First-principles data

When O$_2$H$_4$SeBr$_2$ (No. 1) is calculated with r²SCAN+D4, the energy above competing phases is 64 meV/atom.

When the sodium osmium oxide Na$_2$Os$_2$O$_9$ (No. 148) is calculated with r2SCAN, the energy above competing phases is 96 meV/atom.

When Cs2InGaH4 (P21/m) is calculated with r2SCAN, the energy above competing phases is 18 meV/atom.

We ran r²SCAN+U+rVV10 on the potassium nickel manganese chloride K$_2$NiMnCl$_6$ (No. 127) and found that its energy above competing phases is 21 meV/atom.

When the Na-Tl-In-Ga compound Na$_8$Tl$_3$In$_3$Ga$_2$ (No. 160) is calculated with r2SCAN, the energy above competing phases is 32 meV/atom.

When BaBiTeS2 (C2) is calculated with r²SCAN+rVV10, the energy above competing phases is 57 meV/atom.

We ran r²SCAN+rVV10 on Rh$_2$TlSbO$_6$ (No. 148) and found that its energy above competing phases is 31 meV/atom.

When AlSiSe (R-3m) is calculated with r²SCAN+rVV10, the energy above competing phases is -18 meV/atom.

We ran r²SCAN+rVV10 on Ga$_2$LiBrCl$_6$ (No. 9) and found that its energy above competing phases is 21 meV/atom.

When the sodium thallium fluoride Na$_4$TlF$_5$ (No. 166) is calculated with r²SCAN+rVV10, the energy above competing phases is 36 meV/atom.

When the manganese iron silicide Mn$_3$Fe$_3$Si$_2$ (No. 229) is calculated with PBE, the energy above competing phases is 96 meV/atom and the states at Fermi level is 0.56 per eV per atom.

We ran PBE on TiNi2ZnSb2 (I-42d) and found that its energy above competing phases is -67 meV/atom.